DFT results

PBEsol on HSE06 geometries gives the point defect Ta$_{\mathrm{Ga}}$ in wurtzite gallium nitride (space group No. 186) (charge +1, spin 1/2, about Cs symmetry, nucleus: Ga with 4 N at 1.94 to 1.98 Å, 3.28 Å from the atom with the most spin, mean of 2 alike) a ⁶⁹Ga quadrupole coupling constant of 13.7 MHz and a Voronoi spin population of the atom of 0.010 electrons.
HSE predicts that the point defect W$_{\mathrm{Ga}}$ in monoclinic gallium oxide (charge 0, spin 3/2, on the Ga site with 6 O at a mean 2.00 Å, about Cs symmetry, nucleus: Ga with 6 O at 1.93 to 2.09 Å, 3.13 Å from the atom with the most spin, mean of 2 alike) has a ⁶⁹Ga quadrupole coupling constant of 12.3 MHz, a quadrupolar asymmetry parameter η$_Q$ of 0.23, a Voronoi spin population of the atom of 0.009 electrons, an integrated s spin density inside the atomic PAW sphere of 0.008 electrons, an atomic p spin population ρ$_p$ (PAW sphere) of 0.001 electrons and a d-orbital spin population in the atom's PAW sphere of 0.001 electrons.